First-principles data

Task: estimate the RPBE//rev-vdW-DF2 result for H loss from cyclo[CH2CH2CH2CH2CH2]* to the surface, giving cyclo[CH2CH2CH2CH2CH]* + H*, on Co/Si-terminated CoSi2(110) (remark: not checked against measurements).
Answer: reaction energy E_rxn, non-interacting separate adsorbates 0.46 eV

Task: estimate the r²SCAN ΔSCF result for a hydroxyl's O at interstitial H (charge +1) in amorphous Ga2O3 (a-Ga2O3) (remark: a learned potential made the glass; without the cell's charged background, about 0.2 eV higher per unit of positive charge; some sites include a lasting rearrangement of the glass).
Answer: average O 1s chemical shift from the mean oxygen binding energy in the defect-free film (31 sites) 1.39 eV, Eb(O 1s, lowest of 31 sites) − Eb(O 1s, defect-free film mean) 0.75 eV, ΔBE(O 1s) relative to the O mean in the defect-free film (max of 31 sites) 1.97 eV, site-averaged O 1s CLS in 2-fold gallium coordination (26 sites, site BE minus mean O BE in the defect-free film) 1.39 eV and site-averaged O 1s CLS in 3-fold gallium coordination (5 sites, site BE minus mean O BE in the defect-free film) 1.36 eV

Task: estimate the HSE06 ΔSCF on r²SCAN+rVV10 geometries result for a surface Si atom (bonded to 3 Si, and to N of the adsorbate; 0.3 Å below the adsorbate-free surface's top heavy atom; one of 2 alike) beside intact adsorbed SiH2(NEt2)2 on bare Si(100), with buckled dimers (p(2×2)) (coverage 0.42 per nm²) (remark: its lab check passed, but had no case like this; partly dissociated, with a bond stretched by over 18%; at best metastable, as a reacted form is lower).
Answer: BE(Si 2p3/2) relative to E_vac of the surface prior to adsorption (single-line experimental calibration) 104.75 eV and XPS chemical shift of Si 2p3/2 from the substrate component 0.46 eV

Q: What does r²SCAN on HSE06 geometries give for the aluminum–fluorine complex (Al_Ti–F_O) in rutile titanium dioxide (charge +1, spin 1/2, about C1 symmetry, nucleus: O with 2 Ti at 1.90 to 1.99 Å and 1 Al at 1.92 Å, 2.67 Å from the atom with the most spin)?
A: The net spin within the atom's Voronoi cell is 0.032 electrons.

Task: estimate the B3LYP-D4/C-PCM result for the first transition state in the aqueous cleavage of the Si-O bond of Si(OSiH3)3-OH (a cluster model of SiO2) by NH3 (3 further explicit waters, etchant at 1 mol/L, associative path; at this point: Si-N forms).
Answer: magnitude of the imaginary frequency ν‡ 144 1/cm

Q: What does PBE0-D3(BJ) on r²SCAN+rVV10 geometries give for the reaction Si-O + HCl → Si-Cl + H-O of one molecule with one Si-O bond in BPSG (Si28B6P4O75 model, Si:B:P = 14:3:2) (attack on the Si of an SiO4 unit at one 1.62 Å bond chosen for a low saddle point, leaving O shared by 2 Si with a bridging angle of 137°) (remark: the glass is a bond-switching model)?
A: The calculated electronic gap of the cell at k = 0 before the gas molecule enters is 7.73 eV, the calculated cell bandgap at the Γ point with the molecule adjacent, prior to reaction is 7.55 eV and the calculated Eg(Γ) of the product cell is 7.77 eV.

Q: What does r²SCAN ΔSCF on r²SCAN+rVV10 geometries give for a C atom (in C9H24NO3Si, which has no bond to the surface; bonded to 2 H, O and C; 4.1 Å above the adsorbate-free surface's top heavy atom; one of 2 alike) of reacted (3-aminopropyl)triethoxysilane (turned into C9H24NO3Si (with H from the slab, with no bond to the surface)) on Ru(0001) slab with H adatoms in threefold fcc sites at full monolayer coverage (at a coverage of 0.63/nm²) (remark: not checked against measurements; other products may be lower; the hole is probably overscreened in this small cell)?
A: The core-level C 1s binding-energy shift (relative to C bonded to 2 H, O and C in gaseous APTES, after adding the adsorbate-free surface's work function) is 0.33 eV.

Q: What does HSE06 on r²SCAN geometries give for an O atom (bonded to 4 Zn; 3.34 Å from the defect) at an O vacancy holding two H (charge 0; as two H on metals; the missing O was bonded to 1 Ga and 3 Zn; nearest metals Zn at 1.6 Å, Ga at 2.0 Å, Zn at 2.2 Å, Zn at 2.3 Å and Ga at 3.3 Å) in a-GaZnO (Ga:Zn = 1:5) (remark: such values missed their lab check; a learned potential made the glass)?
A: The ¹⁷O QCC (C_Q) is 2.18 MHz.

Task: estimate the r²SCAN result for zinc-site beryllium in tetragonal zinc orthostannate (P4122, tetragonal) (site 4a, first coordination shell 6 × O, average site–O distance 2.13 Å).
Answer: nearest-neighbour Be–O distance, charge state +1 1.57 angstrom, off-center displacement of Be (charge state +1) 0.83 angstrom, nearest-neighbour Be–O distance, charge state 0 1.58 angstrom and off-center displacement of Be (charge state 0) 0.70 angstrom

Q: What does PBE0-D3(BJ)/SMD//B3LYP-D4 give for aqueous Si-O scission with H3PO4 as the etching species (Si(OH)3-OSi(OH)3 cluster for SiO2) (2 additional explicit H₂O, etchant at 1 mol L⁻¹, associative reaction path) (remark: this method missed its lab check)?
A: The effective activation Gibbs energy at 25 °C (maximum rise above the lowest preceding minimum, reactants included) is 79.9 kJ mol⁻¹ and the log10 of the Eyring rate constant per bond (s⁻¹) at 25 °C and 1 M etchant is -1.2.

Q: What does r²SCAN with half a core hole give for an O atom (of a hydroxyl; neighbours Ga at 1.84 Å (which has 4 O), Ga at 1.89 Å (5 O); H at 1.027 Å; 1.03 Å from the defect) at interstitial H (charge +1; as a hydroxyl; nearest metals Ga at 2.3 Å, Ga at 2.5 Å, In at 2.8 Å, Ga at 2.8 Å and In at 3.3 Å) in a-InGaO (In:Ga = 1:5) (remark: such values missed their lab check; a learned potential made the glass; includes a lasting rearrangement of the glass)?
A: The O K-edge absorption onset shift relative to the same atom without the defect is 0.85 eV and the O K-edge XAS centroid shift vs. the same atom in the defect-free structure is 1.71 eV.

Task: estimate the r²SCAN result for the zinc–vacancy complex (Zn_In–V_In) in bixbyite indium oxide (Ia-3, cubic) (first In site 6-coordinate by O, mean 2.18 Å, second In site 6-coordinate by O, mean 2.19 Å, spin-only moments 0 μB (charge -2) and 1 μB (charge -3), charge -2 in a higher-lying local minimum) (remark: one charge is never the lowest (negative U); a lower electronic state was found; the pair isn't bound at some charges; such values missed their lab check).
Answer: Franck–Condon relaxation energy in charge state -2 after a vertical transition from charge state -3 1.06 eV

Q: What does r²SCAN + T-matrix give for interstitial aluminum in rock-salt magnesium oxide (charge state +3) (remark: not checked against measurements; the defect's scattering is probably a little low; a charged defect's resonance can depend on the cell's size)?
A: The lowest phonon resonance frequency (sharp or broad resonance) in the scattering phase shifts is 4.0 THz.

Task: estimate the GGA-PBEsol result for rock-salt MgO with 1 B and 1 Li on Mg sites in a 16-formula-unit supercell (most stable ordering identified (Cm), optimized at zero stress) (remark: not checked against measurements).
Answer: wavenumber of the lowest-lying optic mode at the Brillouin-zone centre (32-atom cell, no LO–TO splitting) 185 1/cm and ω_max(Γ) (optical modes, 32-atom cell, no LO-TO splitting) 1184 1/cm

Q: What does RPBE ΔSCF on r²SCAN+rVV10 geometries give for a surface Ti atom (bonded to 7 Si, and to 5 C of the adsorbate; 0.4 Å above the adsorbate-free surface's top heavy atom) beside reacted TiCp(NMe2)3 (split into C6H18N3Ti (on Si and Ti) and C5H5 (on Ti)) on bare TiSi2 (001) substrate (C54 phase) (at a coverage of 0.64/nm²) (remark: its lab check passed, but had no case like this; the thin slab distorts; the surface is metastable, as it has a lower form; its calibration, in a metal, may not carry over; other products may be lower)?
A: The EB(Ti 2p3/2) (EF = 0, calibrated to one experimental line) is 454.24 eV.

Q: What does ωB97X-D3(BJ) give for gaseous Zr(NMe2)3(O2CH)⁻ (doublet, anion of: tris(dimethylamido)(formato)zirconium) (remark: the ion is at best metastable)?
A: The central atom–ligand distance d(Zr–N) is 2.123 angstrom, the distance from the Zr centre to the nearest ligand O atom is 2.299 angstrom, the maximum centre-to-ligand Zr–O distance is 2.477 angstrom, the smallest ∠(N–Zr–N) is 104 deg, the ∠(N–Zr–N)_max is 109 deg and the smallest angle between Zr–N and Zr–O bonds at the same Zr atom is 92 deg.

Task: estimate the rev-vdW-DF2 result for the band of the symmetric Hf-O stretch of O bonded to two Al and Hf (mixed with the Al-O stretch of O bonded to two Al and Hf; skeletal bend at Al bonded to six O; one mode per cell) at the reacting site after the step O-H* + O-Hf(OH)3* → (O)2Hf(OH)2* + H2O (earlier: HfCl4 binds at O-H and loses Cl as HCl, then H2O replaces the grafted group's Cl with OH, releasing HCl (three times)) on hydroxylated (0001) surface of α-Al2O3 at a bridging OH coverage of 15.3 nm⁻² (cell covering 1.4 square nanometres) (remark: not checked against measurements; the product may have lower forms).
Answer: IR band intensity per simulation cell (electric field along the surface normal) 69 km/mol

Q: What does harmonic transition-state theory on rev-vdW-DF2 give for SiH3CH3* → SiH2CH3* + H* on the Ni-terminated (100) surface of δ-Ni2Si (b < a < c setting) with 7.6 CH3/nm² preadsorbed (1.05 nm² of surface per periodic cell) (remark: this method missed its lab check on clean surfaces' barriers; the surface itself rearranges; the layer rearranges into a higher form than its reference, and a lower one may exist; the search may have missed a lower arrangement of the layer; getting through the layer probably has a higher barrier)?
A: The 300 °C reverse rate constant per site at unit coverages, log10(k/s⁻¹) is 10.2.

Task: estimate the BEEF-vdW on rescaled rev-vdW-DF2 geometries result for inward P diffusion at stepped Ir(211) (1.4 P atoms per nm², from the lowest-energy adsorption site to the lowest-energy subsurface site at depth ≤ 2.15 Å) (remark: not checked against measurements; the saddle leads to a state with a displaced host atom).
Answer: ZPE-uncorrected overall barrier 2.65 eV

Q: What does PBEsol on HSE06 geometries give for gallium-site cadmium in α-gallium nitride (charge 0, spin 1/2, about Cs symmetry, nucleus: Ga with 4 N at 1.92 to 1.96 Å, 5.17 Å from the atom with the most spin, mean of 2 alike)?
A: The CQ(⁶⁹Ga) is -7.35 MHz and the net spin within the atom's Voronoi cell is 0.003 electrons.

Task: estimate the RPBE//r²SCAN+rVV10 result for the reaction O-Ni(dmap)* + H2O → O-Ni(OH)* + Hdmap (co-reactant's ligand exchange; following O-H* + Ni(dmap)2 → O-Ni(dmap)* + Hdmap; the grafted Ni is bonded to one O of the surface; dmap = 1-dimethylamino-2-propoxo) on α-cristobalite SiO2(101) with 4.9 single silanols per nm² (1.63 nm² cell) (remark: not checked against measurements; the reference surface isn't in its lowest form; the reference surface relaxed to a lower form).
Answer: reactant adsorption energy (negative if bound) -0.35 eV, overall reaction energy, from separated reactants to separated products 0.41 eV, reaction energy from separated reactants to adsorbed products, before desorption 0.27 eV and product desorption energy 0.14 eV

Q: What does GGA-PBEsol give for an O monomer on W(100) (remark: not checked against measurements)?
A: The adsorption energy referenced to the isolated gas-phase atom (negative if bound) is -7.705 eV.

Task: estimate the r²SCAN+rVV10 result for a surface As atom (bonded to H and 3 Ga; 0.4 Å below the adsorbate-free surface's top heavy atom) beside the adsorbed product of the step H2 → H* + H* (H2 dissociates at a bond to H) on bare GaAs (110) substrate (at a coverage of 0.74/nm²) (remark: the product may have lower forms).
Answer: bonded As–H distance 1.51 angstrom, length of the shortest arsenic–gallium bond 2.43 angstrom and largest bonded As–Ga distance 2.54 angstrom

Task: estimate the HSE06 ΔSCF on r²SCAN geometries result for an O atom (neighbours Zn at 1.98 Å (which has 4 O), Zn at 2.02 Å (4 O), In at 2.17 Å (5 O), In at 2.37 Å (6 O)) in a-InZnO (In:Zn = 1:3) (pristine structure from quench run 6) (remark: not checked against measurements; a learned potential made the glass).
Answer: O 1s binding energy relative to the average for oxygen in the defect-free film 0.33 eV

Q: What does PBEsol ΔSCF on r²SCAN+rVV10 geometries give for an N atom (in H3N2; bonded to H and N, and to In of the surface) of the adsorbed product of the step N2H4 → NHNH2* + H* (N2H4 dissociates at a bond to H) on bare InAs (110) substrate (at a coverage of 0.64/nm²) (remark: not checked against measurements; the product may have lower forms)?
A: The N 1s core-electron binding energy shift (ΔCEBE) relative to N bound to 2 H and N in an isolated N2H4 molecule is -3.38 eV.

Q: What does r²SCAN give for a Ga atom (bonded to 4 O; 3.92 Å from the defect) at an O vacancy (charge +2; the missing O was bonded to 1 In and 2 Ga; nearest metals Ga at 2.0 Å, Ga at 2.1 Å, In at 2.2 Å, Ga at 3.3 Å and Ga at 3.5 Å) in a-InGaO (In:Ga = 1:2) (remark: not checked against measurements; a learned potential made the glass; without the cell's charged background, about 0.2 eV higher per unit of positive charge; with the core hole its sign may differ)?
A: The initial-state Ga 1s core-level shift (CLS) from the mean Ga binding energy in the defect-free film is 0.23 eV and the defect-induced initial-state shift in the Ga 1s binding energy of the same atom is 0.16 eV.

Task: estimate the r²SCAN+rVV10 result for the band of the C-H stretch of CH3 bonded to Al and Si (one mode per cell) at the reacting site after the step SiMe3(NMe2) → SiMe3* + NMe2* on adsorbate-free AlN(10-10) (cell covering 0.9 square nanometres) (remark: not checked against measurements; the product may have lower forms).
Answer: IR band intensity per simulation cell (electric field along the surface normal) 0.1 km/mol

Task: estimate the LAK on r²SCAN geometries result for an O atom (bonded to 2 Ga and 1 Zn; 3.30 Å from the defect) at an O vacancy holding one H (charge +1; as H on metal; the missing O was bonded to 2 Ga and 1 Zn; nearest metals Ga at 1.7 Å, Ga at 2.2 Å, Zn at 2.7 Å, Ga at 2.9 Å and Ga at 3.5 Å) in amorphous In-Ga-Zn oxide (In:Ga:Zn = 1:4:1) (remark: such values missed their lab check; a learned potential made the glass).
Answer: ¹⁷O QCC (C_Q) 3.04 MHz

Q: What does r²SCAN+rVV10 give for an isolated slab with 8 metal-atom layers built from bulk ferroelectric Pca21 Hf0.5Zr0.5O2 in the (011) orientation (spontaneous polarization along c, Hf and Zr on alternating atomic planes, 2:1 F-for-O exchange, 3 O replaced per 37 Å² of each surface) (remark: not checked against measurements)?
A: The cation interlayer distance d_7,8, counted from the positive polar face is 1.693 angstrom.

Task: estimate the ωB97M-V//ωB97X-D3(BJ) result for the gas-phase dissociative ionization e⁻ + V(NtBu)I3 → VI3 + NtBu⁺ (rearranged) + 2 e⁻ (remark: not checked against measurements; the double hybrid and the other functionals disagree).
Answer: thermochemical onset at 0 K 9.63 eV

Task: estimate the HSE result for a Si monovacancy near the interface between Si2N2O and Si(001) (3.5 Å deep on the Si side of interface 1, 4 Si bonds at the site) (remark: one site in one model; one charge is only metastable; this method missed its lab check).
Answer: optical (vertical) transition level ε_opt(-3→-2) above the valence band edge of Si 1.37 eV, reorganisation energy released in charge state -2 after vertical charge transition from -3 0.16 eV and offset ΔQ of the potential energy minima in the configuration coordinate diagram, -2/-3 2.3 amu^½ Å

Q: What does r²SCAN give for an O atom (bonded to 1 In and 3 Zn; 3.83 Å from the defect) at interstitial H (charge +1; as a hydroxyl; nearest metals Zn at 2.4 Å, Zn at 2.4 Å, Zn at 2.5 Å, Zn at 2.6 Å and Zn at 2.7 Å) in amorphous In-Zn oxide (In:Zn = 1:5) (remark: such values missed their lab check; a learned potential made the glass; includes a lasting rearrangement of the glass; the sign means little, as η is near 1)?
A: The ¹⁷O QCC (C_Q) is -2.86 MHz and the EFG asymmetry parameter η is 0.94.